Computed values

W$_{36}$Si$_{24}$N$_{40}$ as a non-crystalline solid, prepared by melt quenching, static atoms
functional: r²SCAN + Kubo-Greenwood on PBEsol geometries
remark: this method missed its lab check on glasses; the true value may be far higher, owing to localization; such Si-rich glasses come out far too low; a learned potential made the glass
ρ$_{res}$: 461 μΩ cm

RhAl [Pm$\bar{3}$m], Al lattice sites left vacant at random, 2.8 defects per 100 lattice sites, i.e. 6% of the Al sublattice, static lattice, directionally averaged
functional: PBEsol + Kubo-Greenwood
remark: not checked against measurements; the extrapolation to zero broadening is over 20% unsure
ρ$_{0}$: 11.7 μΩ cm
specific residual resistivity of the defects ρ$_{0}$/c: 4.1 μΩ cm per % of sites